Crystal; Space group; Case; Functional; Remark; Result
Hf3ZrMn2; P4/mmm; neutral Hf vacancy (4-fold site), 24-atom cell; GGA-PBEsol; -; "density of states within about 0.4 eV of the Fermi energy 1.309 states/eV per atom; spin polarization near the Fermi level -27.93 %; net spin magnetization integrated over the cell 4.848 μ_B; maximum spin magnetic moment on a single atom 1.072 μ_B"
TiPdNiSn; F-43m; neutral Pd vacancy, 32-atom supercell, referenced to the pure elements; GGA-PBEsol; -; formation energy 0.8 eV
HfTi3P2; I4mm; -; r²SCAN; -; enthalpy of formation -1.2 eV/atom
VCr2Pt8; Immm; (001) surface, 17.3 Å film; r²SCAN+rVV10; -; "density of states within about 0.2 eV of the Fermi energy 0.665 states/eV per atom; spin polarization near the Fermi level 33.91 %; maximum spin magnetic moment on a single atom 3.383 μ_B"
CsSnSe3; P-1; (100) facet, d_slab = 11.8 Å; r²SCAN; -; computed energy gap 1.6 eV
CoCu2; Fm-3m; (111) facet, d_slab = 12.5 Å; MACE-MPA-0 (machine-learned potential); -; γ_surf 0.9 J m⁻²
RhCu8; I4/mmm; -; vdW-DF2; -; density of states within about 0.2 eV of the Fermi energy 0.406 states/eV per atom
Nb4CoPt3Ge4; Pm; -; SevenNet-l3i5 (machine-learned potential); -; enthalpy of formation -0.5 eV/atom
HfZr2Ti4N7; R3m; -; LDA; doubtful: it includes the strain energy of another functional's geometry; enthalpy of formation -2.4 eV/atom
CaO2; Pna21; (100) surface, 10.5 Å film; HSE; -; E_vac − E_VBM 5.1 eV
MoCo8; I4/mmm; -; r²SCAN; -; computed energy gap 0.0 eV
Sr2Pt3AuAs4; P-4m2; neutral Sr-on-Au antisite, periodic cell with 40 atoms; HSE; -; density of states within about 0.4 eV of the Fermi energy 0.280 states/eV per atom